First-principles data

## AsRhS (No. 198), (110) face, slab thickness = 8.1 Å
PBEsol results
remark: doubtful
E$_{vac}$ − E$_F$: 4.46 eV

## Ag9Cu (P4/m), (110) surface, 4.5 Å film
HISS results
remark: doubtful: the k-mesh, or the interpolation on it, may be too coarse
E$_{vac}$ − E$_F$: 3.96 eV

## D024 Pd$_3$Zr (No. 194), (10-11) face, slab thickness = 9.7 Å
OFR2 results
E$_{vac}$ − E$_F$: 4.11 eV

## SrZn2InGa (I4mm), (100) surface, 4.4 Å film
LDA results
E$_{vac}$ − E$_F$: 3.24 eV

## NaSr3Sb2H (Immm), (100) surface, 7.1 Å film
PBEsol results
E$_{vac}$ − E$_F$: 3.31 eV

## Ru$_3$Ta$_2$ (No. 139), (110) face, slab thickness = 4.5 Å
LDA results
E$_{vac}$ − E$_F$: 4.42 eV

## Al$_2$CuTi$_3$ (No. 10), (001) face, slab thickness = 6.8 Å
rev-vdW-DF2 results
E$_{vac}$ − E$_F$: 4.28 eV

## ScAlGe (P4/nmm), (100) surface, 15.4 Å film
r2SCAN+SOC results
E$_{vac}$ − E$_F$: 3.90 eV

## AuCu3 (Pmmm), (110) surface, 6.4 Å film
HSE06 results
E$_{vac}$ − E$_F$: 4.88 eV

## Co$_2$Sc$_2$Zn (No. 71), (100) face, slab thickness = 7.9 Å
r2SCAN results
E$_{vac}$ − E$_F$: 3.92 eV

## CoRu$_4$, (0001)-oriented film, ~11 Å thick ({111} of the parent cubic lattice)
r2SCAN results
E$_{vac}$ − E$_F$: 4.90 eV

## FeCo3Ni8 (P-31m), (10-10) surface, 7.4 Å film
r2SCAN results
E$_{vac}$ − E$_F$: 4.27 eV

## ordered BiSbSe$_{1.5}$Te$_{1.5}$, neutral Bi-on-Te antisite defect (Bi$_{Te}$) (3-fold site) in a sheet, 20 atoms/cell
PBEsol results
remark: doubtful
E$_{vac}$ − E$_F$: 4.94 eV

## CN$_2$O$_3$Ti$_6$ (No. 12), (100) face, slab thickness = 6.4 Å
r2SCAN results
E$_{vac}$ − E$_F$: 2.32 eV

## CoPt$_2$Rh (No. 166), (11-20) face, slab thickness = 5.4 Å
r2SCAN results
remark: doubtful
E$_{vac}$ − E$_F$: 4.91 eV

## ordered Sb$_2$Se$_{0.5}$Te$_{2.5}$ (No. 44), (100) face, slab thickness = 6.5 Å
PBEsol results
E$_{vac}$ − E$_F$: 4.52 eV

## Ag$_2$Pd$_5$Sc (No. 139), (100) face, slab thickness = 4.0 Å
HSE06 results
E$_{vac}$ − E$_F$: 4.41 eV

## Mo$_3$Nb$_5$ (No. 123), (110) face, slab thickness = 11.3 Å
PBEsol results
E$_{vac}$ − E$_F$: 4.55 eV

## GaPt$_2$Y, (10-10)-oriented film, ~11 Å thick, indexed on the ordered crystal's axes
r2SCAN results
E$_{vac}$ − E$_F$: 3.66 eV

## VPt8 (I4/mmm), (110) surface, 5.9 Å film
r2SCAN results
E$_{vac}$ − E$_F$: 5.50 eV

## As$_2$Se$_3$, substitutional Si impurity at the As site (Si$_{As}$) (6-fold site) in a sheet, with 25% silicon
r2SCAN results
remark: doubtful
E$_{vac}$ − E$_F$: 4.32 eV

## AgAu$_2$Zn (No. 166), (10-10) face, slab thickness = 8.4 Å
PBEsol results
remark: doubtful: the cells may differ in a second way, such as a distortion that only some of them made, so their differences needn't come from the stated change
E$_{vac}$ − E$_F$: 4.68 eV

## Co$_3$Pt$_2$Rh (No. 164), (10-10) face, slab thickness = 4.6 Å
r2SCAN results
E$_{vac}$ − E$_F$: 4.97 eV

## AgCo$_2$Cu (No. 160), (11-20) face, slab thickness = 7.8 Å
TM results
E$_{vac}$ − E$_F$: 4.33 eV

## AlCuIrTi (No. 216), (110) face, slab thickness = 10.7 Å
HISS+SOC results
E$_{vac}$ − E$_F$: 4.37 eV

## CoAl2Si2 (C2/m), (010) surface, 7.3 Å film
HSE06 results
E$_{vac}$ − E$_F$: 4.79 eV

## NbW3Mo2 (Imma), (110) surface, 4.0 Å film
PBEsol results
E$_{vac}$ − E$_F$: 4.25 eV

## As$_2$Te$_3$, neutral As-on-Te antisite defect (As$_{Te}$) (6-fold site) in a sheet, 35 atoms/cell
LDA results
E$_{vac}$ − E$_F$: 5.15 eV

## Al$_5$IrRh$_4$ (No. 123), (101) face, slab thickness = 11.7 Å
r2SCAN results
E$_{vac}$ − E$_F$: 3.85 eV

## ScCoC2, (100) film, about 12 Å thick, with Ir for the outermost Co
GAM results
E$_{vac}$ − E$_F$: 4.21 eV

## Pd2NiTe4 (C2/m), (010) surface, 10.2 Å film
HSE06 results
E$_{vac}$ − E$_F$: 4.77 eV

## PuTe (No. 225), (110) face, slab thickness = 8.7 Å
HSEsol results
remark: doubtful: this k-mesh is coarse for a metal
E$_{vac}$ − E$_F$: 3.31 eV